Calculated properties

Compound  Space group  System  Theory  Remark  Isotropic hyperfine parameter a for ¹⁷O [MHz]  ¹⁷O dipolar hyperfine coupling T (A∥ = a$_{iso}$ + 2T) [MHz]  ¹⁷O C$_{Q}$ [MHz]  ∫(ρ↑ − ρ↓) dV over the atom's Voronoi cell [electrons]
θ-Al$_{2}$O$_{3}$  C2/m, No. 12  (H$_{i}$ + F$_{O}$) complex, charge +1, spin 1/2, on the O site with 3 Al at a mean 1.83 Å, about C1 symmetry, nucleus: O with 1 H at 1.44 Å and 3 Al at 1.79 to 1.94 Å, 1.44 Å from the atom with the most spin  DD-PBE0 on HSE06 geometries  this charge is never the stable one  -170  -36.9  1.05  0.224
monoclinic HfO2  P21/c  interstitial Ir, charge 0, spin 1/2, about C1 symmetry, nucleus: O with 4 Hf at 2.06 to 2.38 Å, 2.54 Å from the atom with the most spin  DD-PBE0 on HSE06 geometries  this charge is never the stable one  -8.83  -2.54  -1.05  0.017